Calculated properties

- C2H3N5O2 [P212121]: TASK calculated lowest direct band-gap energy E_dir 4.308 eV
- rhombohedral Ga1 N7 Sc5 Y1 [R3m, rhombohedral]: HSE06 calculated lowest direct band-gap energy E_dir 2.131 eV